Computed values

Calculations on orthorhombic Lu2Ni2Ga [Immm, #71] with MVS yield an average DOS within approximately ±0.2 eV of the Fermi level of 0.529 states/eV per atom.
Calculations on cubic Be2Zn [Fd-3m, #227] with r2SCAN yield an average DOS within approximately ±0.2 eV of the Fermi level of 0.118 states/eV per atom, a direction-averaged ω_p of 5.027 eV and a product of resistivity and electron mean free path, averaged over directions of 18.74 10⁻¹⁶ Ω m².
Calculations on Fe3Rh [Pm-3m] with LDA (remark: not the ground state) yield an average DOS within approximately ±0.2 eV of the Fermi level of 1.466 states/eV per atom, a mean Fermi speed of 3.882 10⁵ m/s, a maximum local spin moment of 0.000 μ_B and a spin polarization near the Fermi level of -44.50 %.
Calculations on trigonal SrMgZn2Ge2 [P-3m1, #164] (under biaxial strain of -2.4% in the (0001) plane, other dimensions fixed) with LDA yield an average DOS within approximately ±0.2 eV of the Fermi level of 0.167 states/eV per atom.
With r²SCAN+SOC, we obtain for tetragonal PbSiGe6 [I-4, #82] (under biaxial strain of +3% in the (001) plane, other dimensions fixed) an average DOS within approximately ±0.2 eV of the Fermi level of 0.026 states/eV per atom, a strain-induced change in total energy of 19.05 meV atom⁻¹ and a ⟨σ_∥⟩ (tension positive) of 3.899 GPa.
Calculations on Fe3PdC [Pm-3m] with AM05+SOC yield an average DOS within approximately ±0.2 eV of the Fermi level of 1.093 states/eV per atom, a maximum local spin moment of 2.434 μ_B and a highest atom-resolved orbital moment m_L in absolute value of 0.061 μ_B.
Calculations on Al2LaZn3 [P6/mmm] with LDA yield an average DOS within approximately ±0.2 eV of the Fermi level of 0.484 states/eV per atom.
Calculations on Nb6RuAu [Pm-3] with PBEsol yield an average DOS within approximately ±0.2 eV of the Fermi level of 0.764 states/eV per atom, a Voigt–Reuss–Hill shear modulus of 86.73 GPa, a Young's modulus E in the Hill approximation of 229.3 GPa, a single-crystal elastic constant C11 of 391.2 GPa, a single-crystal elastic constant C12 of 126.2 GPa and a single-crystal elastic constant C44 of 64.89 GPa.
With LDA, we obtain for SrIrGa3 [I4mm] an average DOS within approximately ±0.2 eV of the Fermi level of 0.483 states/eV per atom.
Calculations on cubic GaCu3 [Pm-3m, #221] with PBEsol yield an average DOS within approximately ±0.2 eV of the Fermi level of 0.289 states/eV per atom and a mean Fermi speed of 10.93 10⁵ m/s.
With LDA, we obtain for orthorhombic ScWO4 [Cmmm, #65] an average DOS within approximately ±0.2 eV of the Fermi level of 0.353 states/eV per atom.
With TM, we obtain for monoclinic Cu2ZnSnSe3Te [Cm, #8] an average DOS within approximately ±0.2 eV of the Fermi level of 0.055 states/eV per atom.